Simulation summary

Ba₃Fe₂O₉Y (P3m1) by r2SCAN+U => effective density of valence states at 300 K 7e+20 per cm³, distance to the next valence band of its spin 0.00 eV, distance to the valence top of the other spin 0.54 eV
Cs₃GaS₈U₃ (R3̄m) by r2SCAN+rVV10 => effective density of valence states at 300 K 1.6e+20 per cm³, distance to the next valence band of its spin 1.67 eV, distance to the valence top of the other spin 0.14 eV
Na₂PaSc₂Se₆ (C2/m) by r2SCAN+rVV10 => effective density of valence states at 300 K 1.2e+21 per cm³, distance to the next valence band of its spin 1.71 eV, distance to the valence top of the other spin 1.61 eV
MnO₃Sc (P2₁/c) by r2SCAN+U => effective density of valence states at 300 K 4.9e+20 per cm³, distance to the next valence band of its spin 0.00 eV, distance to the valence top of the other spin 1.60 eV
AmCsPS₄ (P2₁/m) by r2SCAN+rVV10 => effective density of valence states at 300 K 3.5e+20 per cm³, distance to the next valence band of its spin 0.01 eV, distance to the valence top of the other spin 2.35 eV
GdO₈Se₂Tl (P3̄m1) by r2SCAN => effective density of valence states at 300 K 1.9e+21 per cm³, distance to the next valence band of its spin 0.00 eV, distance to the valence top of the other spin 0.00 eV
Cr₃O₂₄P₆Sb (P1) by r2SCAN+U => effective density of valence states at 300 K 4.3e+20 per cm³, distance to the next valence band of its spin 0.02 eV, distance to the valence top of the other spin 0.48 eV
C₁₂H₁₂FeO₆ (P2₁/c) by r2SCAN+rVV10 => effective density of valence states at 300 K 2.8e+20 per cm³, distance to the next valence band of its spin 0.00 eV, distance to the valence top of the other spin 1.50 eV
F₆LuTi (Immm) by r2SCAN+U => effective density of valence states at 300 K 7.2e+20 per cm³
C6H8CoO4 (C2/c) by r2SCAN+rVV10 => effective density of valence states at 300 K 3.1e+20 per cm³, distance to the next valence band of its spin 0.14 eV, distance to the valence top of the other spin 0.63 eV
AlAm₃O₆ (Cmc2₁) by r2SCAN => effective density of valence states at 300 K 7.5e+19 per cm³, distance to the next valence band of its spin 0.14 eV, distance to the valence top of the other spin 2.90 eV
F₃Mn₂O (Imma) by r2SCAN+U => effective density of valence states at 300 K 2e+20 per cm³, distance to the next valence band of its spin 0.31 eV, distance to the valence top of the other spin 1.93 eV
IIrO₆Rb (P312) by r2SCAN => effective density of valence states at 300 K 1e+20 per cm³, distance to the next valence band of its spin 0.45 eV, distance to the valence top of the other spin 0.22 eV
O₇Si₂TiY (C2) by r2SCAN+U => effective density of valence states at 300 K 1.9e+21 per cm³, distance to the next valence band of its spin 2.47 eV, distance to the valence top of the other spin 2.56 eV
C₅H₁₈N₂O₂₁Se₆V₃ (P1) by r2SCAN+U+rVV10 => effective density of valence states at 300 K 7.1e+20 per cm³, distance to the next valence band of its spin 0.01 eV, distance to the valence top of the other spin 1.57 eV
CaGaMnO₅Sr (C2) by r2SCAN+U => effective density of valence states at 300 K 9.5e+19 per cm³, distance to the next valence band of its spin 0.65 eV, distance to the valence top of the other spin 0.11 eV
Li₅Ni₇O₁₂ (C2) by r2SCAN+U => effective density of valence states at 300 K 1e+20 per cm³, distance to the next valence band of its spin 0.28 eV, distance to the valence top of the other spin 0.13 eV
Na₂NiO₆Pu (P2₁/c) by r2SCAN+U => effective density of valence states at 300 K 4.1e+19 per cm³, distance to the next valence band of its spin 0.00 eV, distance to the valence top of the other spin 0.39 eV
Sr5Cr3O12F (P21) by r2SCAN+U => effective density of valence states at 300 K 1.5e+21 per cm³, distance to the next valence band of its spin 0.00 eV, distance to the valence top of the other spin 2.37 eV
EuH₄MgNi (P2₁3) by r2SCAN => effective density of valence states at 300 K 2e+21 per cm³, distance to the next valence band of its spin 0.00 eV, distance to the valence top of the other spin 1.06 eV
FeInNpO₆ (P4₂nm) by r2SCAN+U => effective density of valence states at 300 K 2.5e+21 per cm³, distance to the next valence band of its spin 0.00 eV, distance to the valence top of the other spin 0.34 eV
K2NaNpO4 (P2/m) by r2SCAN => effective density of valence states at 300 K 1.4e+21 per cm³, distance to the next valence band of its spin 0.50 eV, distance to the valence top of the other spin 1.78 eV
CuO₁₆S₂Sb₆ (P1̄) by r2SCAN+rVV10 => effective density of valence states at 300 K 2e+20 per cm³, distance to the next valence band of its spin 0.13 eV
BaF₈HgRb₂ (P2/m) by r2SCAN => effective density of valence states at 300 K 1.6e+21 per cm³, distance to the next valence band of its spin 0.00 eV, distance to the valence top of the other spin 0.02 eV